DFT results

GGA-PBE run on BaTe2 [I4/mcm], +2% biaxial strain in the (001) plane, other dimensions held finished: electron effective mass m* = 0.34 m_0